Simulation summary

[r²SCAN+rVV10] amorphous (In₂O₃)₀.₃₃₃(SiO₂)₀.₄(ZnO)₀.₂₆₇ (remark: a learned potential made the glass): density = 5.26 g/cm³
[r²SCAN+rVV10] amorphous As₂₂Sb₃₄Se₄₄ (at.%) (remark: a learned potential made the glass): density = 5.158 g/cm³, Young's modulus = 20.595 GPa, mean coordination = 2.653, mean bond length = 2.618 Å, formation energy = -0.078 eV/atom
[DFT-r2SCAN] amorphous Fe₇₄Co₁₆B₁₀ (at.%) (remark: a learned potential made the glass): density = 7.657 g/cm³, mean coordination = 12.425, mean bond length = 2.525 Å, formation energy = 0.070 eV/atom
[r²SCAN+rVV10] amorphous Al₂O₃–La₂O₃ (69 mol% Al₂O₃, 31 mol% La₂O₃) (remark: a learned potential made the glass): density = 4.32 g/cm³
[DFT-r2SCAN] amorphous Co₈₂B₁₈ (at.%) (remark: a learned potential made the glass): density = 8.416 g/cm³, mean coordination = 12.25, mean bond length = 2.414 Å, formation energy = 0.054 eV/atom
[r²SCAN+rVV10] amorphous (SiO₂)₀.₄₂₅(SrO)₀.₄₂₅(Al₂O₃)₀.₁₄₉ (remark: a learned potential made the glass): density = 3.41 g/cm³
[r²SCAN+rVV10] amorphous (SnO₂)₀.₄₈(ZnO)₀.₃₄(WO₃)₀.₁₈ (remark: a learned potential made the glass): density = 6.405 g/cm³, Young's modulus = 94.346 GPa, mean coordination of the cations = 5.269, mean bond length = 2.005 Å, formation energy = -1.822 eV/atom
[r²SCAN+rVV10] amorphous (TiO₂)₀.₆₂₄(Ga₂O₃)₀.₁₇₆(SiO₂)₀.₂ (remark: a learned potential made the glass): density = 3.86 g/cm³